DFT results

Within rev-vdW-DF2, the CH3NC(CH3)NCH adsorbate on the Co/Si-terminated CoSi2(110) facet (remark: this method missed its lab check) is found to have a formation energy (against CH4(g), NH3(g) and H2(g)) of 3.54 eV.
Nb on Hf's site next to S on O's site in monoclinic HfO2 (space group P21/c) (charge -1, spin 1, on the O site with 3 Hf at a mean 2.08 Å, about C1 symmetry, nucleus: Hf with 6 O at 2.04 to 2.34 Å and 1 S at 2.37 Å, 4.41 Å from the atom with the most spin) was studied in DD-PBE0 on HSE06 geometries, where its net spin on the atom (in its Voronoi cell) equals 0.020 electrons.
Interstitial Ta in zinc-blende GaAs (space group F-43m) (net spin 2 μB at charge +1 and 1 μB at charge 0) was studied in r2SCAN meta-GGA (remark: one charge would lose its carrier to a band; such values missed their lab check), where its emission width at 0 K (hole capture at charge 0) equals 0.12 eV.
Within rev-vdW-DF2, the band of the antisymmetric deformation of CH3 bonded to N (the lower in wavenumber of 2 such; 2 modes per cell) at the reacting site after the step Hf(NMe2)4 → Hf(NMe2)3* + NMe2* on bare Ru(0001) (1.0 nm² cell) (remark: not checked against measurements; the product may have lower forms) is found to have an infrared intensity (per cell, field normal to the surface) of 0.7 km/mol.
Within LAK on r2SCAN geometries, an H atom (neighbours Ga at 1.51 Å (which has 3 O), Zn at 2.15 Å (4 O); nearest O at 2.14 and 2.47 Å) at an O vacancy with one H 3.4 Å away (charge 0; as H on metal; the missing O was bonded to 2 Ga and 1 Zn; the metals nearest to the vacant site are Ga at 1.3 Å, Ga at 2.0 Å, Zn at 2.6 Å, Zn at 3.1 Å and Zn at 3.4 Å) in amorphous In-Ga-Zn oxide (In:Ga:Zn = 1:1:2) (remark: a learned potential made the glass; this form is never the stable one in HSE06) is found to have a net s spin on the atom (in its PAW sphere) of 0.001 electrons.
An added O atom (bonded to 2 Al at 1.81 to 1.82 Å and 1 Ga at 1.94 Å; 1.0 Å into the Al0.25Ga0.75N from the interface at the N face (000-1) of Al0.25Ga0.75N) at an N dangling bond (backed by two Al and one Ga) with O in place of the N (charge 0; 1.0 Å into the Al0.25Ga0.75N from the interface at the N face (000-1) of Al0.25Ga0.75N) in a stack of polar-oriented Al0.25Ga0.75N with SiO2 overlayers was studied in PBEsol ΔSCF on HSE06 geometries (remark: atoms' shifts narrowly missed their lab check; one small model of the interface; includes this model's interface dipole), where its core-level O 1s binding-energy shift (relative to the mean line inside the amorphous SiO2 without the defect) equals -0.13 eV, its initial-state part of the O 1s shift (relative to the mean line inside the amorphous SiO2 without the defect) equals 1.05 eV and its final-state (screening) part of the O 1s shift (relative to the mean line inside the amorphous SiO2 without the defect) equals -1.18 eV.
H3O⁺-mediated Si–O bond hydrolysis in Si(CH3)(OH)2–OH (low-k SiCOH cluster model) in aqueous solution (associative attack at 1 molar etchant, with 3 more water molecules included explicitly) was studied in r2SCAN-D4/SMD//B3LYP-D4 (remark: this method missed its lab check; the change with temperature is unreliable; probably too high, as the hydronium must stay beside the bond), where its log10 of the Eyring rate per bond in s⁻¹ (80 °C, 1 mol/L of etchant) equals 0.1 and its log10 of the Eyring rate per bond in s⁻¹ (160 °C, 1 mol/L of etchant) equals 0.6.
An N atom (bonded to 1 Al at 1.86 Å and 3 Ta at 2.11 to 2.34 Å; bonded to the added Al; in the electrode's outer plane) at Al on Ta's site (0.3 Å outside the electrode's outer plane) in a stack of monoclinic-phase HfO2(001) capacitor with TaN(001) electrodes was studied in LAK ΔSCF on r2SCAN geometries (remark: atoms' shifts narrowly missed their lab check; one small model of the interface; the stack has a lower, rebuilt form; includes a wider rearrangement of the stack), where its core-level N 1s binding-energy shift (relative to the same atom without the defect) equals -0.70 eV.
Within HSEsol, the H_i-Ga_Si complex in low quartz (silica) (ground-state configuration in each charge state) (remark: the supercell may bias an open shell's anisotropy; not checked against measurements) is found to have a lowest principal value of the elastic dipole (positive if it expands the crystal) (charge +1, Fermi level at the valence band top) of -2.8 eV, a middle principal value of the elastic dipole (positive if it expands the crystal) (charge +1, Fermi level at the valence band top) of 2.6 eV and a highest principal value of the elastic dipole (positive if it expands the crystal) (charge +1, Fermi level at the valence band top) of 4.2 eV.
a bilayer of HfSSe (Se-Hf-S from the bottom) on HfSSe (S-Hf-Se from the bottom) midway between AbC AcB and AbC BaC stacking (stacking notation starts at the bottom, capitals mark anions) was studied in RPA@PBEsol on r2SCAN+rVV10 geometries (remark: not checked against measurements; sensitive to the layer spacing, which this method didn't relax), where its energy relative to AbC AcB stacking equals 13.03 meV per unit cell.
Within RPBE, Pt diffusion along the coincidence-site-lattice interface between Cu(111) and Ta-terminated WC-structured TaN(0001) (domain-matched at 4:3 surface unit cells, 30° twist, TaN carrying strains of -0.6% and -0.6%) (remark: the same calculation in r2SCAN missed its lab check; an idealized interface) is found to have an energy of the substitutional Pt above the most stable state of Pt there of 0.00 eV and an energy of the pair of substitutional Pt and a vacancy on Cu sites above the most stable state of Pt there of 0.45 eV.
Within harmonic transition-state theory on rev-vdW-DF2, the reaction Ni(acac)2* → Ni(CH3C(O)CHC(CH2)O)(acac)* + H* on Ni/Si-terminated NiSi(111) precovered with 5.2 Cl per nm² (1.54 nm² cell, acac: acetylacetonate) (remark: this method missed its lab check on clean surfaces' barriers; the layer rearranges into a higher form than its reference, and a lower one may exist; the search may have missed a lower arrangement of the layer; may be too fast, as any rise to the separated fragments isn't counted) is found to have a log10 of the forward rate constant in s⁻¹ (200 °C) of 0.5, a log10 of the forward rate constant in s⁻¹ (300 °C) of 2.6 and a log10 of the forward rate constant in s⁻¹ (400 °C) of 4.1.
Within r2SCAN+rVV10, beryllium-doped HfO2 in the polar Pca2_1 phase, Be on 3.12% of cation sites with compensating V_O on 1.56% of O sites ((111)-oriented film at +2% epitaxial strain, biaxial, one Hf31BeO63 special quasirandom structure, uniform switching through the Pbcm phase, oxygen ions passing through the cation planes) is found to have a mean travel of the anions relative to the cations of 0.796 Å and an effective charge of an anion over its travel of -2.04 e.
A surface Ti atom (bonded to 9 Ti, and to O of the adsorbate; level with the adsorbate-free surface's top heavy atom) beside reacted EtOH (split into C2H5O (on Ti) and H (on Ti)) on clean Ti(0001) (surface coverage 0.84 nm⁻²) was studied in r2SCAN+rVV10 (remark: other products may be lower), where its shortest bond length Ti-Ti equals 2.76 Å, its longest bond length Ti-Ti equals 2.98 Å and its bond length Ti-O (to the adsorbate) equals 1.99 Å.
The V_Al-Sc_Al complex in wurtzite aluminum nitride (charge -1, spin 1, about Cs symmetry, nucleus: Al with 4 N at 1.87 to 1.89 Å, 1.87 Å from the atom with the most spin, mean of 2 alike) was studied in DD-PBE0 on HSE06 geometries, where its quadrupole coupling eQVzz/h of ²⁷Al equals 3.09 MHz and its net spin on the atom (in its Voronoi cell) equals -0.001 electrons.
Within r2SCAN+rVV10, an adatom of Ca on free-standing monolayer 2H-WSe2 is found to have a most stable charge with Fermi level in mid gap of 1 e.